* HfZrO$_4$ (space group Pc), Rh$_\text{Hf}$, net spin 0 μB at charge -1 and 1 μB at charge -2: DD-r2SCAN (remark: a lower electronic state was found; from an extrapolated curve; such barriers missed their lab check, and real ones can be far lower) height of the crossing point above the initial-state minimum in the configuration coordinate diagram, electron capture at q = -1 0.17 eV
* reaction Ru(C6H6)(chd)* → Ru(cyclo[CCHCHCHCHCH])(chd)* + H* on Al-terminated RuAl(100) precovered with 1.2 chd per nm², 1.61 nm² cell, chd: 1,3-cyclohexadiene: rev-vdW-DF2 (remark: this method missed its lab check on clean surfaces' barriers; the barrier may be too low, as DFT didn't follow the whole path) forward activation barrier from the adsorbed reactant 0.70 eV, difference in gas-referenced transition-state energy between the covered and clean surfaces (covered − clean) -0.11 eV
* step in which adsorbed AlH(CH$_3$)$_2$Cl and adsorbed NiCl react to give adsorbed AlH(CH$_3$)Cl and adsorbed Ni(CH$_3$)Cl on Al-terminated Ni$_2$Al$_3$(10-11): rev-vdW-DF2 length of the breaking Al-C bond in the transition state 2.44 Å, length of the forming C-Ni bond in the transition state 2.38 Å, transition-state imaginary-mode wavenumber with immobile slab atoms, sign dropped 143 cm⁻¹, ΔZPE‡ (forward) -0.04 eV
* amorphous In-Ga-Zn oxide (In:Ga:Zn = 2:1:2), interstitial H (charge 0; as H on metal; nearest metals Zn at 1.7 Å, Ga at 2.0 Å, In at 2.9 Å, In at 3.0 Å and Ga at 3.2 Å): HSE06 (remark: not checked against measurements; a learned potential made the glass; the structure isn't a minimum in HSE06) ½[ε(q+1/q) − ε(q/q−1)], positive if this form is never stable, counting only the hydride at -1 2.32 eV
* reaction Hf(N(CH3)2)3(NH)* → Hf(N(CH3)2)3N* + H* on Hf/N-terminated HfN(100): harmonic transition-state theory on optB88-vdW//rev-vdW-DF2 (remark: the same calculation in rev-vdW-DF2 missed its lab check on barriers) log10 of the forward rate constant in s⁻¹ at 200 °C -3.3, log10 of the forward rate constant in s⁻¹ at 300 °C -0.5, log10 of the forward rate constant in s⁻¹ at 400 °C 1.4, log10 of the reverse rate constant in s⁻¹ at 300 °C, per site at unit coverages -0.5
* amorphous ternary oxide containing gallium and zinc in a mole ratio of 2 to 1, Ga atom (bonded to 4 O; 3.39 Å from the defect) at an O vacancy (charge +2; the missing O was bonded to 2 Ga and 1 Zn; nearest metals Ga at 1.9 Å, Ga at 2.1 Å, Zn at 2.5 Å, Ga at 3.4 Å and Ga at 3.5 Å): HSE06 on r2SCAN geometries (remark: such values missed their lab check; a learned potential made the glass) ⁷¹Ga NMR quadrupolar coupling parameter C_Q 26.1 MHz
* ligand-exchange pathway from MoO$_2$Br$_2$ + In(CH$_3$)$_3$ to MoO$_2$(CH$_3$)Br + In(CH$_3$)$_2$Br in the gas phase: PBE0-D3(BJ)//ωB97X-D3(BJ) (remark: not checked against measurements; DFT didn't confirm the whole path; part of the path wasn't followed, so the barrier may be higher) enthalpy change from the separated reactants to the singlet activated complex at 298 K -10.9 kJ mol⁻¹
* gas-phase abstraction Co(EtCp)2 + OH → Co(cyclo[C(CHCH3)CHCHCHCH])(EtCp) + H2O: ωB97X-D3(BJ) R_C–H (reacting bond in reactant 1) 1.10 Å, Mayer's bond order for the reacting carbon-hydrogen bond in the first-listed reactant 0.94, Hirshfeld charge q_Co in reactant 1 0.11 e, Hirshfeld charge q(C) at the first reactant's reaction site -0.07 e
* freestanding (101)-oriented tetragonal ZrO$_2$ (P42/nmc) thin film with a thickness of 6 cation layers, indexed on a 3.6 × 3.6 × 5.2 Å cell, with 2 H2O taken up on each face, doped with 1 Ti for Zr per 45 Å² cell, dopants in the outermost cation layer: r2SCAN+rVV10 (remark: not checked against measurements) mean effective co-ordination number of titanium 5.7, mean Ti bond distance 1.957 Å, mean Ti Bader charge 2.35 e, average change in bond vectors far from the dopants 0.00 Å
* gaseous LaEt2(NH2), name: amidodiethyllanthanum: binary-encounter-Bethe (BEB) theory on G0W0 levels//ωB97X-D3(BJ) (remark: not checked against measurements) peak electron-impact TICS 23.0 Å², energy of the electron-impact ionisation cross-section maximum 67 eV
* Mo vacancy near the amorphous HfO$_2$/monolayer MoS$_2$ interface, 3.0 Å into the monolayer MoS2 from interface 1, at a site bonded to 6 S: r2SCAN+rVV10 (remark: one site in one model; includes a wider rearrangement of the stack; the carrier is trapped on other atoms nearby; not converged with the cell's size; the same calculation in HSE06 missed its lab check) E$_t$ − E$_V$ (+4/+3, ML MoS$_2$) 0.16 eV, E$_t$ − E$_V$ (+3/+2, ML MoS$_2$) 0.62 eV, E$_t$ − E$_V$ (+2/+1, ML MoS$_2$) 0.72 eV, E$_t$ − E$_V$ (+1/0, ML MoS$_2$) 1.17 eV, E$_t$ − E$_V$ (0/-2, ML MoS$_2$) 1.21 eV
* amorphous In-Ga-Zn oxide (In:Ga:Zn = 1:4:1), Ga atom (neighbours O at 1.86, 1.88, 1.94 and 2.17 Å; H at 1.64 Å; nearest metal Ga at 3.00 Å; 1.64 Å from the defect) at an O vacancy holding one H (charge -1; as H on metal; the missing O was bonded to 1 In and 2 Ga; nearest metals In at 1.8 Å, Ga at 1.8 Å, Ga at 2.4 Å, Ga at 3.2 Å and Ga at 3.3 Å): HSE06 ΔSCF on r2SCAN geometries (remark: not checked against measurements; a learned potential made the glass; metals trap two of the electrons, and in HSE06 such forms are almost never as stable as charge +1; without the cell's charged background, about 0.2 eV higher per unit of positive charge) ΔE$_B$(Ga 2p) with respect to the pristine-film Ga average -0.57 eV
* BAs (F-43m) with Mg on 6.25% of the B sites (2.3×10²¹ cm⁻³), periodic array of neutral dopants, at the undoped r2SCAN lattice, no spin-orbit coupling: HSE06 on r2SCAN geometries (remark: this method missed its lab check) theoretical energy gap change of the dopant-free host with an equal number of holes in a homogeneous neutralizing background -0.035 eV, optical effective mass of the undoped host with the same number of holes in a jellium background 0.374 m_0, unscreened plasma energy E$_p$ of the host crystal with the same hole density compensated by jellium instead of dopant ions 2.90 eV
* N-decorated O vacancy near the interface of amorphous ZrO$_2$ on amorphous SiO$_2$, 0.3 Å into the amorphous ZrO2 from interface 1: HISS (remark: one site in one model; the defect moves or rebonds away from this site; includes a wider rearrangement of the stack; the same calculation in HSE06 missed its lab check) (+3/+1) charge transition level above the a-ZrO$_2$ VBM 1.85 eV
* nitrogen substituting for oxygen near the interface of amorphous Al$_2$O$_3$ on amorphous InGaZnO$_4$, 1.4 Å into the amorphous Al2O3 from interface 2, at a site bonded to 3 Al, Fermi level at the VBM of amorphous InGaZnO4, against N2 molecules and O2 molecules: HSE06 (remark: one site in one model; not converged with the cell's size; not checked against measurements) formation energy, charge state +2 3.41 eV
* non-crystalline In–Ga–Zn oxide with [In]:[Ga]:[Zn] = 2:3:1, O atom (bonded to 2 In and 1 Ga; 2.72 Å from the defect) at an O vacancy (charge 0; the missing O was bonded to 2 In, 1 Ga and 1 Zn; nearest metals Zn at 1.4 Å, In at 1.8 Å, In at 2.3 Å, Ga at 2.7 Å and Ga at 3.8 Å): r2SCAN (remark: such values missed their lab check; a learned potential made the glass) ¹⁷O NMR quadrupolar coupling parameter C_Q 3.98 MHz, quadrupole asymmetry parameter η 0.20
* CoSi$_2$ (space group Fm-3m), Cd diffusion by exchange with a vacancy, on Si's site, paired with a vacancy of Si: optB86b-vdW on r2SCAN geometries (remark: the same calculation in r2SCAN missed its lab check; a structure wasn't relaxed in its final electronic state) activation energy of diffusion at a fixed vacancy concentration 0.75 eV
* Al$_7$BN$_8$ (space group Cm), Re$_\text{B}$, an ordered alloy: DD-RSH-CAM distance between Re and its nearest neighbor N in the +1 charge state 1.93 Å, off-centre displacement of the Re atom at charge +1 0.36 Å, distance between Re and its nearest neighbor N in the 0 charge state 2.02 Å, off-centre displacement of the Re atom at charge 0 0.42 Å, distance between Re and its nearest neighbor N in the -1 charge state 2.11 Å, off-centre displacement of the Re atom at charge -1 0.39 Å
* amorphous ternary oxide containing indium and zinc in a mole ratio of 1 to 3, O atom (neighbours Zn at 1.91 Å (which has 4 O), Zn at 1.93 Å (4 O), Zn at 1.97 Å (4 O), In at 2.27 Å (6 O); 3.56 Å from the defect) at an O vacancy holding one H (charge +1; as H on metal; the missing O was bonded to 1 In and 3 Zn; nearest metals In at 1.8 Å, Zn at 2.1 Å, Zn at 2.2 Å, Zn at 2.2 Å and In at 3.3 Å): HSE06 on r2SCAN geometries (remark: such values missed their lab check; a learned potential made the glass) ¹⁷O NMR quadrupolar coupling parameter C_Q 2.34 MHz, quadrupole asymmetry parameter η 0.76
* clean Ge(100)-p(2×2) surface with asymmetric dimers, C atom (bonded to 3 H and N; one of 8 alike) of intact adsorbed Ti(NMe2)4, coverage 0.78 per nm²: r2SCAN on r2SCAN+rVV10 geometries Bader effective charge of carbon in the ground state 0.38 e, q$_{Bader}$(C) with the core hole (hole charge included) -0.74 e, adsorbate's uptake of Bader electrons in response to core ionisation (overstates the charge transfer) 0.27, range (max − min) of C 1s shifts over like atoms in the initial-state approximation 0.32 eV
* hydroxylated α-Al2O3(1-102), with 4.1 terminal OH and 4.1 bridging OH per nm², after adsorbing 1.6 HCl per nm², 1.22 nm² cell: r2SCAN+rVV10 (remark: the starting surface has a lower form) mean net atomic charge (Bader) before modification, surface Al that gains 1 added Cl neighbours 2.60 e, q_Al from Bader analysis, averaged over surface Al with 1 bonded added Cl, after modification 2.58 e, avg. Al-O back bond length, surface before modification, intact bonds, surface Al with 1 added Cl 1.969 Å, avg. Al-O back bond length, modified surface, intact bonds, surface Al with 1 added Cl 1.920 Å
* reaction H$_2$* → 2 H* on Al-terminated NiAl(100): RPBE//rev-vdW-DF2 (remark: not checked against measurements) ΔE of reaction with adsorbates at infinite separation -0.84 eV
* amorphous Ga2O3, O atom (bonded to 3 Ga at 1.78 to 1.96 Å), defect-free, quenched sample 5: r2SCAN (remark: such values missed their lab check; a learned potential made the glass) ¹⁷O NMR quadrupolar coupling parameter C_Q 4.83 MHz, quadrupole asymmetry parameter η 0.40
* clean Co(0001) single-crystal surface, ordered monolayer of the alcohol C18H38O (R-OH → RO* + ½ H2, R = octadecyl), 5.44 molecules per nm², 2 per cell: BEEF-vdW on rev-vdW-DF2 geometries (remark: not checked against measurements; uncertain by about 0.2 μB) Δμ$_{spin}$ of the ferromagnetic slab (coated − uncoated) 0.0 μB per molecule